Task: estimate the r²SCAN+U+rVV10 shifted to the HSE06 gap result for KMnBrCl2 (P4/mmm).
Answer: photon energy at which the direct absorption coefficient reaches 1 μm⁻¹ 5.32 eV, calculated E_onset − Eg 0.29 eV, photon energy at which the direct absorption coefficient reaches 10 μm⁻¹ 5.39 eV, direct absorption coefficient at 589 nm 0.00 per μm and theoretical maximum power conversion efficiency of a 0.5 μm thick solar cell from direct absorption 0.0 %

Task: estimate the r²SCAN+rVV10 shifted to the HSE06 gap result for C12H21BrO3 (P-1).
Answer: photon energy at which the direct absorption coefficient reaches 1 μm⁻¹ 6.11 eV, calculated E_onset − Eg 0.19 eV, photon energy at which the direct absorption coefficient reaches 10 μm⁻¹ 7.31 eV, direct absorption coefficient at 589 nm 0.00 per μm and theoretical maximum power conversion efficiency of a 0.5 μm thick solar cell from direct absorption 0.0 %

Q: What does r²SCAN shifted to the HSE06 gap give for Na3B6O10Br (Pnma)?
A: The photon energy at which the direct absorption coefficient reaches 1 μm⁻¹ is 6.26 eV, the calculated E_onset − Eg is 0.10 eV, the photon energy at which the direct absorption coefficient reaches 10 μm⁻¹ is 7.27 eV, the direct absorption coefficient at 589 nm is 0.00 per μm and the theoretical maximum power conversion efficiency of a 0.5 μm thick solar cell from direct absorption is 0.0 %.

Task: estimate the r²SCAN shifted to the HSE06 gap result for Na2GeOSe2 (Cmc2_1).
Answer: photon energy at which the direct absorption coefficient reaches 1 μm⁻¹ 3.22 eV, calculated E_onset − Eg 0.47 eV, photon energy at which the direct absorption coefficient reaches 10 μm⁻¹ 3.75 eV, direct absorption coefficient at 589 nm 0.00 per μm and theoretical maximum power conversion efficiency of a 0.5 μm thick solar cell from direct absorption 2.3 %

Q: What does r²SCAN+rVV10 shifted to the HSE06 gap give for C8H11N4NaO8 (P-1)?
A: The photon energy at which the direct absorption coefficient reaches 1 μm⁻¹ is 4.00 eV, the calculated E_onset − Eg is 0.10 eV, the photon energy at which the direct absorption coefficient reaches 10 μm⁻¹ is 4.96 eV, the direct absorption coefficient at 589 nm is 0.00 per μm and the theoretical maximum power conversion efficiency of a 0.5 μm thick solar cell from direct absorption is 0.0 %.

Q: What does r²SCAN+U+rVV10 shifted to the HSE06 gap give for C6H12CaMnO12 (C2/c)?
A: The photon energy at which the direct absorption coefficient reaches 1 μm⁻¹ is 6.26 eV, the calculated E_onset − Eg is 1.77 eV, the photon energy at which the direct absorption coefficient reaches 10 μm⁻¹ is 7.01 eV, the direct absorption coefficient at 589 nm is 0.00 per μm and the theoretical maximum power conversion efficiency of a 0.5 μm thick solar cell from direct absorption is 0.0 %.

Q: What does r²SCAN+rVV10 shifted to the HSE06 gap give for Ca4PBr5 (C2/m)?
A: The photon energy at which the direct absorption coefficient reaches 1 μm⁻¹ is 2.91 eV, the calculated E_onset − Eg is 0.03 eV, the photon energy at which the direct absorption coefficient reaches 10 μm⁻¹ is 3.76 eV, the direct absorption coefficient at 589 nm is 0.00 per μm and the theoretical maximum power conversion efficiency of a 0.5 μm thick solar cell from direct absorption is 5.3 %.

Q: What does r²SCAN shifted to the HSE06 gap+SOC give for SrPaO2N (I4/mcm)?
A: The photon energy at which the direct absorption coefficient reaches 1 μm⁻¹ is 4.41 eV, the calculated E_onset − Eg is 1.18 eV, the photon energy at which the direct absorption coefficient reaches 10 μm⁻¹ is 5.09 eV, the direct absorption coefficient at 589 nm is 0.00 per μm and the theoretical maximum power conversion efficiency of a 0.5 μm thick solar cell from direct absorption is 0.2 %.